Simulation summary

AlPN₂, 2D slab; DFT-PBE; ionisation energy: 5.98 eV
In₂NCl, 2D slab; PBEsol+D3(BJ); electron affinity χ: 4.40 eV
SnPb₃Te₄ [#221]; MACE-MPA-0 (machine-learned potential); Hill-averaged shear modulus GH: 20.55 GPa; Hill-averaged Young's modulus: 52.33 GPa; C11: 92.59 GPa; C12: 11.39 GPa; C44: 12.54 GPa; ν (Hill average): 0.273
In3PAsSb [Cm], +2.4% biaxial strain in the (100) plane; DFT-PBEsol; length of lattice vector a: 14.28 Å; cell parameter along the b axis: 4.447 Å; length of lattice vector c: 6.289 Å; ρ: 5.297 g/cm^3; avg. NN distance rNN: 2.629 Å; shortest bond length from Sb to its first coordination sphere: 2.806 Å
TiMn2 [P63/mmc], -0.75% biaxial strain in the (0001) plane; PET-OMat-S (machine-learned potential); E_strain: 1.312 meV/atom; mean in-plane stress (negative in compression): -2.270 GPa
Sr₂AlTaO₆ [#123], under 4 GPa pressure; HSE06@PBE; calculated E_gap: 2.92 eV
BaSr₂Zr₃O₉ [#123]; DFT-PBEsol (remark: doubtful); reciprocal of the direction-averaged inverse hole effective mass: 1.463 mₑ
SrY₂CoO₅ [#71], FM ordering; DFT-HSE06; magnetic moment: 0.33 μB/atom
LiGaHf₂O₆ [#123]; SevenNet-0 (machine-learned potential); average volume per atom: 13.3 Å³/atom
Na₈SeS₃ [#221]; PET-OMat-S (machine-learned potential) (remark: without LO-TO splitting); highest-frequency Γ mode without LO–TO splitting: 228 cm⁻¹
Pt3Cd [Pm-3m]; RPBE+SOC; density of electronic states g(E) within roughly 0.2 eV on either side of the Fermi level: 0.930 states/eV per atom
Pb₇S₄Se₃ [#166], R-3m configuration, 43% heteroatomic pairs; PET-OMat-S (machine-learned potential); E − E(R-3m order, 29% unlike pairs): 0.308 meV/atom